DFT results

Experimentally, bulk CdSe (hexagonal, P63mc) has a band gap of 1.74 eV. Calculations on the wurtzite CdSe (10-10) surface (film 3.7 angstroms in thickness) with HSE06@PBE yield a calculated energy gap of 2.53 eV.

With MVS, we obtain for the Ni8Sb (001) surface [#139] (film 7.2 angstroms in thickness) a vacuum work function of 4.88 eV.

Calculations on the TaRh5Ga4 (110) surface [#123] (film 8.3 angstroms in thickness) with HSE06 yield a density of states within about 0.2 eV of the Fermi energy of 0.322 states/eV per atom.

With PET-OMAD-S (machine-learned potential), we obtain for the SrMg2As2 (10-11) surface [#164] (film 13.5 angstroms in thickness) a surface energy of 0.51 J m⁻².

Calculations on the (10-10) surface of MgSc4PtCu2 [R-3m] (5.4 Å film) with PBEsol yield a density of states within about 0.2 eV of the Fermi energy of 0.980 states/eV per atom.

With HSE06, we obtain for a sheet of ScInTe3 [Cmc21] (1 layer) a calculated direct gap E_g,dir of 1.441 eV and a m_h* (harmonic average over directions) of 0.235 m0.

With MACE-MPA-0 (machine-learned potential), we obtain for the (100) surface of CsCo2P2 [I4/mmm] (7.3 Å film) a surface energy of 0.86 J m⁻².

With MS-PBEl, we obtain for the TiMoC (11-20) surface [#160] (film 7.5 angstroms in thickness) a vacuum work function of 3.17 eV.

Calculations on the Pd2InSb (001) surface [#14] (film 9.2 angstroms in thickness) with r²SCAN yield a density of states within about 0.2 eV of the Fermi energy of 0.371 states/eV per atom.

With r²SCAN, we obtain for Cr substituting for Ge in chalcopyrite ZnGeAs2 [I-42d] (1 in 8) a net spin magnetization integrated over the cell of 2 μB and a largest atomic spin magnetic moment of 2.646 μB.

With r²SCAN, we obtain for the Mg4Ag5Sn (110) surface [#123] (film 7.2 angstroms in thickness) a density of states within about 0.2 eV of the Fermi energy of 0.387 states/eV per atom.

Calculations on the Cs2AuBr7 (100) surface [#139] (film 8.0 angstroms in thickness) with HSE06 yield a surface energy of 0.06 J m⁻².